DFT results

HSE06 predicts that a 2D sheet of Bi₂GaSbTe₆ (cell parameters taken from Bi₂InSbTe₆) has a theoretical minimum direct band gap of 1.211 eV.